At the r²SCAN+U+rVV10 level, orthorhombic MnTaF8 (Cmmm) shows a mean atomic volume of 12 A^3/atom.